We ran DFT-r2SCAN on the V_O + 2H defect close to the Al2O3/GaN(0001) interface (GaN(0001)/a-Al2O3, Ga face, interface 1, distance 1.1 Å into a-Al2O3) (remark: one site in one model; one charge is only metastable; the passivant doesn't stay bonded at the defect; the same calculation in HSE06 missed its lab check) and found that its +3/+2 CTL relative to the GaN VBM is -0.71 eV. When C on Ga's site with added H near the interface of Si3N4 on the polar faces of GaN (0.5 Å into the GaN from interface 1, the Ga face, (0001), of GaN against Si3N4) is calculated with TASK (remark: one site in one model; one charge is only metastable; includes a wider rearrangement of the stack; the same calculation in HSE06 missed its lab check), the -1/-2 CTL relative to the GaN VBM is 3.22 eV. We ran HISS on V_Ga near the interface of SiO2 on the polar faces of GaN (GaN side of interface 1, the Ga-face (0001) of GaN facing SiO2, 5.9 Å in, 4 N neighbours) (remark: one site in one model; the same calculation in HSE06 missed its lab check) and found that its 0/-1 CTL relative to the GaN VBM is 1.61 eV. We ran DFT-HSE06 on the V_N + 2H defect close to the Al2SiO5/GaN(0001) interface (at a depth of 1.5 Å in GaN, measured from interface 1 between its Ga face (0001) and Al2SiO5) (remark: one site in one model; the defect moves or rebonds away from this site; includes a wider rearrangement of the stack; its depth differs with its charge; this method missed its lab check) and found that its +3/+1 CTL relative to the GaN VBM is 1.84 eV. We ran HISS on oxygen vacancy near the HfO2/GaN(0001) interface (0.8 Å deep in a-HfO2 on Ga-face GaN (0001), interface 1, 1 Ga + 2 Hf neighbours) (remark: one site in one model; a metastable level in HSE06; includes a wider rearrangement of the stack; not converged with the cell's size; a lower structure may be missing; the same calculation in HSE06 missed its lab check) and found that its +2/+1 CTL relative to the GaN VBM is 2.42 eV. We ran TASK on V_Al near the interface of coherently strained Al0.25Ga0.75N on GaN(0001) (distance 4.2 Å into the Al0.25Ga0.75N from interface 1, Ga-face GaN(0001) against Al0.25Ga0.75N, site coordinated by 4 N) (remark: one site in one model; the defect moves or rebonds away from this site; the same calculation in HSE06 missed its lab check) and found that its +3/+2 CTL relative to the GaN VBM is 0.64 eV. When a near-interface interstitial H atom in the pseudomorphic Al0.5Ga0.5N-on-GaN(0001) stack (defect 2.7 Å deep in GaN from interface 1, gallium face (0001) in contact with Al0.5Ga0.5N, attached to 1 N when its charge is +1 and 3 Ga when it is -1) is calculated with TASK (remark: one site in one model; a metastable level in HSE06; its depth differs with its charge; the same calculation in HSE06 missed its lab check), the 0/-1 CTL relative to the GaN VBM is 1.47 eV.